Q: What does GGA-PBEsol give for Ba$_4$LaN$_4$Nd$_3$ [I4mm, #107] (remark: doubtful: the cell and its end members may not have kept one structure)?
A: The enthalpy of mixing ΔH$_{mix}$ from the P4/nmm end members BaLaN and BaNdN is 1.366 meV per atom.